Simulation summary

VTaSnS6, 2D slab
functional: r2SCAN meta-GGA
electronic density of states near the Fermi level (within about 0.2 eV): 0.417 states/eV per atom
near-EF spin polarization: 48.66 %
largest local spin magnetic moment μ_spin: 1.490 Bohr magnetons

Cr3TiN2 [No. 44], in the TiMo3N2 lattice
functional: LAK
remark: doubtful
electronic density of states near the Fermi level (within about 0.2 eV): 1.025 states/eV per atom

Nb2ZrN3 [No. 139]
functional: DFT (PBE)
electronic density of states near the Fermi level (within about 0.2 eV): 0.411 states/eV per atom

GaAuH4 [No. 65]
functional: rev-vdW-DF2
electronic density of states near the Fermi level (within about 0.2 eV): 0.009 states/eV per atom